Simulation summary

Within HSE06, O substituting for Se in an isolated 2H-WSe₂ monolayer biaxially compressed by 2% (remark: a lower bound, as the guest's own compounds aren't counted; not checked against measurements) is found to have an energy of formation when neutral, tungsten-rich, taking oxygen from O₂ gas of -2.66 eV and an energy of formation when neutral, selenium-rich, taking oxygen from O₂ gas of -1.71 eV. Within r2SCAN+rVV10, the vacancy V_W in free-standing ML 2H-WS₂ (2% tensile biaxial strain) (remark: depends on the cell's size; not checked against measurements) is found to have a neutral defect formation energy referenced to bcc W of 6.44 eV, a zero-charge formation energy in W-rich growth conditions of 6.44 eV and a zero-charge formation energy in S-rich growth conditions of 3.93 eV. Within r2SCAN+rVV10, Al substitutional at the Te site of freestanding single-layer 2H-MoTe₂ (remark: not checked against measurements) is found to have a formation energy when neutral (from fcc Al and solid Te) of 2.33 eV. Within r2SCAN+rVV10, W substitutional at the S site of freestanding single-layer 2H-MoS₂ (remark: not checked against measurements) is found to have an energy of formation of the charge-neutral defect, using elemental bcc W and α-phase S as references of 6.62 eV. Within rev-vdW-DF2, Y on Mo's site in free-standing monolayer 2H-MoSe2 (remark: a lower bound, as the guest's own compounds aren't counted; not checked against measurements) is found to have a neutral-state formation energy at Mo-rich chemical potentials, with hexagonal close-packed yttrium as the Y source of 0.42 eV and a neutral-state formation energy at Se-rich chemical potentials, with hexagonal close-packed yttrium as the Y source of -1.43 eV.